Simulation summary

the Mg-Cu compound MgCu8 (I4/mmm) was studied in PET-OMAD-S (machine-learned potential), where its volume equals 12 Å³/atom.

Within SevenNet-l3i5 (machine-learned potential), cesium zinc iodide (CsZn2I5) (C2) is found to have a volume of 47 Å³/atom.

the Lu-Rh-Ni compound LuRh2Ni (P4/mmm) was studied in PET-OMat-S (machine-learned potential), where its volume equals 15 Å³/atom.

In7N2P2Sb3 (R3m) was studied in r²SCAN, where its volume equals 26 Å³/atom.